OH on acac-precovered Rh(111) (1.9 acac/nm²), 1.57 nm² cell, acac: acetylacetonate | rev-vdW-DF2 | shortest interfacial O–Rh bond, adsorbate O to surface Rh: 2.12 Å | oxygen–hydrogen bond length in the adsorbate: 0.99 Å